First-principles data

Formula; Space group; Case; Functional; Calculated energy gap between occupied and unoccupied states [eV]
Pb5SSe2Te2; Cm; sodium-on-lead substitution (next to 2 S, 1 Se and 3 Te), 1 in every 15 substituted; HSE; 0.000
Nb4AsP3; Pmm2; molybdenum-on-niobium substitution (site 1 of 6), 1 in every 16 substituted; r²SCAN; 0.000